DFT results

Q: What does SevenNet-0 (machine-learned potential) give for the (11-20) face of InLaNi2 in R-3m (11.1 Å film)?
A: The surface energy is 0.9 J/m^2.

Q: What does optB88-vdW give for the (110) surface of K2LiGaAs2 in Cmce (4.8 Å film) (remark: doubtful: it includes the strain energy of another functional's geometry)?
A: The surface energy is 0.5 J/m^2.

Q: What does PET-MAD-S 1.6 (machine-learned potential) give for the (10-11) face of Cu6Zn in R-3 (12.7 Å film)?
A: The surface energy is 1.9 J/m^2.

Q: What does hybrid DFT (HSE06) give for the (100) face of IrRhW2 in I4/mmm (3.9 Å film) (remark: doubtful: it includes the strain energy of another functional's geometry)?
A: The surface energy is 3.3 J/m^2.